Ca2InRuO6 in C2/m, no. 12 was studied in HSE06, on the structure from r²SCAN, where its electronic part of the relative permittivity (εel) equals 5.06.
Mg3V2O8 in Cmce, no. 64 was studied in r2SCAN, where its electronic part of the relative permittivity (εel) equals 3.56, its lowest optical phonon frequency at Γ equals 144 cm⁻¹ and its frequency of the highest optical mode at the Γ point (LO–TO splitting included) equals 959 cm⁻¹.
MgZrO3 in R-3, no. 148 was studied in r²SCANh, where its electronic part of the relative permittivity (εel) equals 3.72, its lowest optical phonon frequency at Γ equals 178 cm⁻¹ and its frequency of the highest optical mode at the Γ point (LO–TO splitting included) equals 750 cm⁻¹.
Within r²SCANh, alumotantite (AlTaO4) is found to have an electronic part of the relative permittivity (εel) of 4.29, a lowest optical phonon frequency at Γ of 91 cm⁻¹ and a frequency of the highest optical mode at the Γ point (LO–TO splitting included) of 883 cm⁻¹.
Within r²SCANh, Ga3BN4 in Cm is found to have an electronic part of the relative permittivity (εel) of 5.17, a lowest optical phonon frequency at Γ of -163 cm⁻¹ and a frequency of the highest optical mode at the Γ point (LO–TO splitting included) of 971 cm⁻¹.
BaZnO2 in P3121, no. 152 was studied in HSEsol, where its electronic part of the relative permittivity (εel) equals 3.65, its lowest optical phonon frequency at Γ equals 75 cm⁻¹ and its frequency of the highest optical mode at the Γ point (LO–TO splitting included) equals 653 cm⁻¹.
Li2TiSiO5 in P4/nmm was studied in r2SCAN, where its electronic part of the relative permittivity (εel) equals 3.34, its lowest optical phonon frequency equals -27 cm⁻¹ and its frequency of the highest optical mode at the Γ point (LO–TO splitting included) equals 1054 cm⁻¹.
Within r²SCANh, BaTe3 in P-421m, no. 113 is found to have an electronic part of the relative permittivity (εel) of 9.24, a lowest optical phonon frequency at Γ of 42 cm⁻¹ and a frequency of the highest optical mode at the Γ point (LO–TO splitting included) of 176 cm⁻¹.
yttrium gallium garnet (Y3Ga5O12) was studied in r2SCAN, where its electronic part of the relative permittivity (εel) equals 3.84, its lowest optical phonon frequency at Γ equals 105 cm⁻¹ and its frequency of the highest optical mode at the Γ point (LO–TO splitting included) equals 750 cm⁻¹. When it is measured, the electronic permittivity is 3.72 (garnet).
ordered Ba1.5Sr0.5LuBiO6 in P-4m2, no. 115 was studied in r2SCAN, where its electronic part of the relative permittivity (εel) equals 4.49, its lowest optical phonon frequency at Γ equals -124 cm⁻¹ and its frequency of the highest optical mode at the Γ point (LO–TO splitting included) equals 723 cm⁻¹.
Ba2BiTaO6 in C2/m was studied in r²SCAN0, where its electronic part of the relative permittivity (εel) equals 4.59, its lowest optical phonon frequency at Γ equals 54 cm⁻¹ and its frequency of the highest optical mode at the Γ point (LO–TO splitting included) equals 809 cm⁻¹.
Within r²SCANh, RaMo3O10 in P21/c, no. 14 is found to have an electronic part of the relative permittivity (εel) of 4.07.